Simulation summary

When Pd5PtFe6 in No. 123 (-2.4% axial strain along [100] at fixed cross-section) is calculated with GGA-PBE, the net magnetic moment μ is 1.61 μ_B/atom.
When Ni2GeO4 in Fd-3m (+1.6% biaxial strain in the (001) plane) is calculated with GGA-PBE, the net magnetic moment μ is 0.57 μ_B/atom.
We ran GGA-PBEsol on CoMnTe2 in No. 51 (under biaxial strain of -1% in the (001) plane) and found that its net magnetic moment μ is 0.58 μ_B/atom.
We ran r²SCAN on FeCd2Ge2O7 in No. 113 and found that its net magnetic moment μ is 0.36 μ_B/atom.
We ran r²SCAN on Mn2SSe in R-3m (spins ferromagnetic) and found that its net magnetic moment μ is 2.45 μ_B/atom.
When Mn2K2RbF7 in No. 139 (under biaxial strain of +1% in the (001) plane) is calculated with r²SCAN (remark: not the ground state), the net magnetic moment μ is 0.83 μ_B/atom.
When Al2CoCu in No. 225 (with the lattice vectors of IrCoAl2) is calculated with GGA-PBEsol, the net magnetic moment μ is 0.00 μ_B/atom.
We ran GGA-PBEsol on IrCs2Cl3I3 in No. 160 (remark: doubtful: the smearing may have much effect on the result) and found that its net magnetic moment μ is 0.12 μ_B/atom.
We ran GGA-PBEsol on NiPdCo2Fe2 in No. 123 and found that its net magnetic moment μ is 1.67 μ_B/atom.
We ran optB88-vdW on Ru2CaSrO6 in No. 121 and found that its net magnetic moment μ is 0.36 μ_B/atom.
We ran PBE+U on V3FeCaO10 in No. 2 and found that its net magnetic moment μ is 0.00 μ_B/atom.
When Cr2Ni3O8 in Cmce is calculated with r²SCAN, the net magnetic moment μ is 0.49 μ_B/atom.
We ran PBE+U on GaFeNa2F7 in No. 74 and found that its net magnetic moment μ is 0.00 μ_B/atom.
We ran r²SCAN+rVV10 on AuCrS2 in P-3m1 (on the lattice of AuCrSe2) and found that its net magnetic moment μ is 0.75 μ_B/atom.
When PdPt2Ni9 in P4/mmm is calculated with GGA-PBE, the net magnetic moment μ is 0.61 μ_B/atom.
When Fe2AlO4 spinel in Fd-3m is calculated with LDA, the net magnetic moment μ is 1.29 μ_B/atom.
We ran r²SCAN on NiTeO4 in No. 14 and found that its net magnetic moment μ is 0.00 μ_B/atom.
We ran GGA-PBE on YGdO2 in No. 160 ((0001) plane strained biaxially by +2%, remaining dimensions unchanged) and found that its net magnetic moment μ is 2.12 μ_B/atom.
We ran GGA-PBEsol on Ni2CuO4 in No. 227 (under biaxial strain of -0.8% in the (001) plane) and found that its net magnetic moment μ is 0.09 μ_B/atom.
When BiCo3InS2 in No. 166 ((0001) plane strained biaxially by +3%, remaining dimensions unchanged) is calculated with GGA-PBE, the net magnetic moment μ is 0.14 μ_B/atom.
When FeGe2 in Fmmm (+1% biaxial strain in the (110) plane) is calculated with GGA-PBEsol, the net magnetic moment μ is 0.00 μ_B/atom.
We ran rev-vdW-DF2 on Mn2Ge2Se3Te in No. 6 (uniaxial strain ∥ [100]: -1.6%) and found that its net magnetic moment μ is 1.19 μ_B/atom.
We ran GGA-PBE on vanadium ditelluride in No. 164 and found that its net magnetic moment μ is 0.30 μ_B/atom.
We ran GGA-PBEsol on Ni5Fe2 in No. 166 and found that its net magnetic moment μ is 1.13 μ_B/atom.